trigonal TlOs(PO$_4$)$_2$ in P-3 | r2SCAN meta-GGA | magnetization M: 0.0 μB per atom
orthorhombic Ti$_3$Au$_2$Ga$_3$ in Immm | r2SCAN meta-GGA | average Bader charge of Ti: 1.11 e | average Bader charge of Au: -0.78 e | average Bader charge of Ga: -0.58 e
Zr4O5N2 in P1 | r2SCAN meta-GGA | average Bader volume of Zr: 10.3 Å³ | average Bader volume of O: 12.1 Å³ | average Bader volume of N: 14.9 Å³
tetragonal La$_2$YRh$_4$As$_3$ in P-4m2 | r2SCAN meta-GGA | imaginary part of the dielectric constant due to interband transitions at 0.5 eV: 26 | imaginary part of the dielectric constant due to interband transitions at 0.75 eV: 23 | imaginary part of the dielectric constant due to interband transitions at 1 eV: 27 | imaginary part of the dielectric constant due to interband transitions at 1.25 eV: 22 | imaginary part of the dielectric constant due to interband transitions at 1.5 eV: 16 | imaginary part of the dielectric constant due to interband transitions at 2 eV: 19
MnFeZn6 in P4/mmm | r2SCAN meta-GGA | imaginary part of the dielectric constant due to interband transitions at 3 eV: 12 | imaginary part of the dielectric constant due to interband transitions at 5 eV: 10
orthorhombic Th$_3$PN$_6$ in Cmc2$_1$ | HSE06 hybrid DFT | computed bandgap: 0.0 eV
tetragonal FeNi$_2$Pd$_9$ in P4/mmm | r2SCAN meta-GGA | principal component of the electric field gradient at the iron site: -0.70 ×10²¹ V/m² | Fe-site field-gradient asymmetry parameter: 0.00 | principal component of the electric field gradient at the nickel site: -2.26 ×10²¹ V/m² | Ni-site field-gradient asymmetry parameter: 0.00 | modulus of the nickel nuclear quadrupole coupling e²Qq/h: 8.87 MHz | highest-frequency Ni NQR line: 4.43 MHz
C6ON2S4F in Cmc21 | r2SCAN+rVV10 | logarithmic volume derivative of the magnetic moment: 5.27 | modulus of hydrostatic compression: 18.7 GPa
Co5Sn7 in I4mm | r2SCAN meta-GGA | magnetization M: 0.0 μB per atom
Tl4HgBr6 in P4/mnc | r2SCAN+rVV10 shifted to the HSE06 gap | static refractive index n(0): 2.29 | ion-clamped dielectric constant: 5.23 | n at 589 nm: 2.41 | optical birefringence (λ → ∞): 0.070 | optical birefringence at 589 nm: 0.083 | optical absorption edge at 1 μm⁻¹ (direct transitions only): 3.03 eV
tetragonal Mg$_4$InSn in P4/mmm, recoil-free γ-ray resonance absorption by tin-119 | r2SCAN meta-GGA | isomer shift at Sn nuclei (CaSnO$_3$ or SnO$_2$ standard): 1.82 mm/s | nuclear quadrupole splitting of Sn: -0.10 mm/s | principal component of the electric field gradient at the tin site: 1.17 ×10²¹ V/m² | Sn-site field-gradient asymmetry parameter: 0.00
orthorhombic PtGa$_2$Al in Cmcm | r2SCAN meta-GGA | Pt 5d electron count per atom (filled states): 8.9 | Pt 5d-band center vs. E$_F$ (occupied states): -4.55 eV | Ga 4s electron count per atom (filled states): 1.1 | Ga 4s-band center vs. E$_F$ (occupied states): -6.86 eV | Ga 4p electron count per atom (filled states): 2.2 | Ga 4p-band center vs. E$_F$ (occupied states): -4.25 eV
monoclinic VMo$_4$Al in C2/m | r2SCAN meta-GGA | nearest-neighbour Mo–Mo distance: 2.65 Å | nearest-neighbour bond length d(V–Mo): 2.66 Å | nearest-neighbour bond length d(Mo–Al): 2.72 Å
orthorhombic Ce$_2$PtGa in Amm2 | r2SCAN meta-GGA | cerium 5d density of states at the Fermi energy per eV per cerium atom: 0.70 | cerium 4f density of states at the Fermi energy per eV per cerium atom: 0.99 | platinum 5d density of states at the Fermi energy per eV per platinum atom: 0.16 | gallium 4s density of states at the Fermi energy per eV per gallium atom: 0.018 | gallium 4p density of states at the Fermi energy per eV per gallium atom: 0.72
orthorhombic Cs$_2$CuSb in Cmcm | r2SCAN+rVV10 | electron DOS effective mass: 0.90 mₑ | electron effective density of states (Nc) at 300 K: 2.1e+19 per cm³ | ΔE to next CB: 0.40 eV | hole effective mass m$_p$*: 2.3 mₑ | hole DOS mass m$_{dh}$: 2.5 mₑ | effective valence band density of states (300 K): 9.9e+19 per cm³
SrPdSn in P-62m | r2SCAN meta-GGA | volume-normalised absorption cross-section of a small spherical particle in water over 400–700 nm: 22 μm²/μm³ | volume-normalised absorption cross-section of a small spherical particle in water over 700–1350 nm: 6.8 μm²/μm³